With DFT (LDA), we obtain for cubic Mg2CdH6 (space group Fm-3m) (in the unit cell of Mg2FeH6) a calculated band gap of 0.00 eV.
With DFT (r2SCAN), we obtain for rhombohedral B5AlN4P2 (space group R3) a hole mass (harmonic mean over directions) of 0.795 m_e.
Calculations on rhombohedral Sn7S6Se (space group R-3) with DFT-PBEsol yield a volume of 24.0 Å³/atom.
With DFT (r2SCAN), we obtain for orthorhombic Cd2ZnS2Se (space group Cmc21) a hole mass (harmonic mean over directions) of 0.355 m_e.
With MACE-MPA-0 (machine-learned potential), we obtain for GaBi (space group P2/m) a volume of 26.2 Å³/atom.
Calculations on orthorhombic Ru2IrCo3Ni2 (space group Pmmm) with r²SCAN+rVV10 yield a density of states within about 0.2 eV of the Fermi level of 0.878 states/eV per atom, a spin polarisation near the Fermi level of 12.21 % and a largest spin moment on one atom of 1.934 μB.
Calculations on monoclinic molybdenum diselenide (MoSe2) (space group C2/m) (under an applied pressure of 2 GPa) with PBEsol+DMFT yield a largest lasting moment of a d shell in the paramagnet of 0.088 μB, a largest instantaneous moment of a d shell of 1.733 μB and a mass enhancement of the quasiparticles of 1.054.
With hybrid DFT (HSE06), we obtain for Ca3SiO5 (space group I4/mcm) a calculated band gap of 5.73 eV.
Calculations on monoclinic SrZrTi2O7 (space group C2) with optB88-vdW yield a formation energy of -3.52 eV/atom.
Calculations on tetragonal MnNi6Zn (space group P4/mmm) with N12 (remark: doubtful: it includes the strain energy of another functional's geometry) yield a formation energy of -0.12 eV/atom.
Calculations on tetragonal ScB4N5 (space group I-4) with DFT-PBEsol (remark: doubtful) yield an electron effective mass of 0.79 m_e.
With EV93, we obtain for Ni6Cu5Al (space group Immm) (-2% uniaxial strain along [010]) a density of states within about 0.4 eV of the Fermi level of 1.113 states/eV per atom.